DFT results

orthorhombic scandium indium aluminum nitride (ScInAl2N4) in Pmm2 by HSE06 -> computed widest gap near the Fermi level 2.883 eV, computed gap between filled and empty levels 2.883 eV
Sc3PdAl3Si2 in P-62m, (10-10) surface, 5.7 Å film by WC -> work function 3.16 eV
tetragonal CsKAu2 intermetallic in P4/mmm by BLYP -> computed band gap 0.63 eV
honeycomb layered Na3SbCo2O6(010), 4.5 Å thick film by HISS -> net magnetic moment 0.50 μB/atom
Ca3Mg4Sc in P4/mmm by MS-B86bl -> density of states within about 0.2 eV of the Fermi level 0.854 states/eV per atom
CrMoPt2Pd2 in Pmm2 by MACE-MPA-0 (machine-learned potential) -> elastic Debye temperature 345.7 K
Ga2Sn2Bi in P4/mbm, (100) surface, 4.3 Å film by GGA-PBEsol -> density of states within about 0.2 eV of the Fermi level 0.551 states/eV per atom
tetragonal Sr8Sb5Te in I-4, neutral Sr-site vacancy (V_Sr) (site 2 of 2), 28 atoms per supercell, pure elements as reference by r²SCAN -> formation energy 3.90 eV
tetragonal NbNi2 intermetallic in I4/mmm by WC -> computed band gap 0.00 eV
tetragonal strontium ruthenium oxide (SrRuO3) in I4/mcm, Zr substituting for Ru (Zr_Ru), on 1 of 8 sublattice sites by r²SCAN -> lattice constant a 5.559 Å, lattice constant c 7.992 Å, mean distance from the doped site to its 6 nearest neighbours 2.048 Å, change in volume per atom 1.805 %
triclinic tantalum vanadium molybdenum carbide (Ta4VMoC4) in P-1, W substituting for Ta (W_Ta) (site 2 of 2), on 1 of 12 sublattice sites by HSE06 (remark: doubtful: the cell isn't fully relaxed) -> density of states within about 0.4 eV of the Fermi level 0.394 states/eV per atom
monoclinic ScAs3S6 in P21/m, Sb substituting for As (Sb_As) (site 3 of 3), on 1 of 12 sublattice sites by optB88-vdW -> computed widest gap near the Fermi level 0.561 eV, computed gap between filled and empty levels 0.561 eV
orthorhombic yttrium manganese silicide (YMn4Si2) in Cmmm by GGA-PBEsol (remark: without LO-TO splitting) -> highest zone-center phonon frequency 453 cm-1
tetragonal Ca3Ag2Zn intermetallic in P4/mmm, (101) facet, 13.8 Å thick film by rev-vdW-DF2 (remark: doubtful: it includes the strain energy of another functional's geometry) -> surface energy 0.88 J/m2
orthorhombic Sc3SeS2(100) in Immm, 5.5 Å thick film by LDA (remark: doubtful: it includes the strain energy of another functional's geometry) -> surface energy 1.24 J/m2
tetragonal lanthanum ruthenium germanide (LaRu2Ge2) in I4/mmm, (100) facet, 6.4 Å thick film by r²SCAN -> work function 4.08 eV
monoclinic Ni3Se4O10Cl2 in C2/m by AM05+U (remark: not the ground state) -> computed widest gap near the Fermi level 3.017 eV, computed gap between filled and empty levels 3.017 eV
monoclinic PbSnSSe in Cm, Br substituting for S (Br_S) (site 1 of 2), on 1 of 9 sublattice sites by r²SCAN (remark: doubtful) -> substitution energy 0.10 eV
Ni5Si in Pmmn, (010) surface, 10.9 Å film by r²SCAN+rVV10 -> surface energy 2.78 J/m2
CoAu5 in P4/mmm by HSE06 -> density of states within about 0.2 eV of the Fermi level 0.264 states/eV per atom, spin polarisation near the Fermi level -19.87 %, largest spin moment on one atom 2.380 μB
tetragonal Hf6VCN6 in I4/mmm, F substituting for N (F_N) (site 1 of 3), dopant: F, 16.7% by GGA-PBEsol -> density of states within about 0.4 eV of the Fermi level 0.386 states/eV per atom
tetragonal NbV4W5 intermetallic in P4/mmm, (110) facet, 4.4 Å thick film by HSE06 (remark: doubtful: it includes the strain energy of another functional's geometry) -> surface energy 3.25 J/m2
In2AsBi in I-42d, Cd substituting for In, 1 in 16 by PBE0 -> largest spin moment on one atom 0.059 μB
tetragonal barium indium germanide (BaIn4Ge2) in P42/mnm, (001) facet, 6.7 Å thick film by r²SCAN -> density of states within about 0.2 eV of the Fermi level 0.393 states/eV per atom
monoclinic indium aluminum selenide (InAlSe2) in C2/c, (001) facet, 9.8 Å thick film by LDA -> computed band gap 1.27 eV
TaZrS4 in P2/m, neutral S vacancy (next to 1 Ta and 2 Zr), 24-atom cell, from the pure elements by MACE-MPA-0 (machine-learned potential) (remark: doubtful: it includes the strain energy of another functional's geometry) -> formation energy 2.78 eV
AgIn5S4Se4 in P-42m, P substituting for Se, 1 in 8 by LDA (remark: doubtful: it includes the strain energy of another functional's geometry) -> substitution energy 1.41 eV
karrooite (MgTi2O5) by PBEsol+DMFT -> largest lasting moment of a d shell in the paramagnet 0.000 μB, largest instantaneous moment of a d shell 1.166 μB
rhombohedral lithium osmium hydride (Li4OsH6) in R-3c, neutral Os-site vacancy (V_Os), 44-site supercell by DD-RSH-CAM -> net spin moment of the cell 2 μB, largest spin moment on one atom 0.937 μB
rhombohedral gallium sulfide (GaS) in R-3m, Ti substituting for Ga (Ti_Ga), dopant: Ti, 12.5% by optB86b-vdW -> net spin moment of the cell 1 μB, largest spin moment on one atom 0.754 μB
VSn2Se6 in R-3, sheet, 1 layer by r²SCAN+D3(BJ) -> work function 5.98 eV
monoclinic titanium zirconium molybdenum selenide (Ti2ZrMoSe8) in C2/m by HSE06 -> density of states within about 0.4 eV of the Fermi level 0.187 states/eV per atom, largest spin moment on one atom 1.761 μB